DFT results

We ran r2SCAN+rVV10 on tricarbonyl(trimethylenemethane)ruthenium adsorbed on a full inhibitor layer of pentanenitrile (bound by BuCN → C5H8N* + ½ H2; 2.5 per nm²) on bare Ru(0001) surface (1.57 nm² cell) and found that its shortest hydrogen–ruthenium distance, from the molecule to the surface is 3.04 angstrom, its vertical distance of the precursor's Ru above the undisturbed layer's highest heavy atom is 2.7 angstrom and its Q_Bader(adsorbate) is -0.03 e.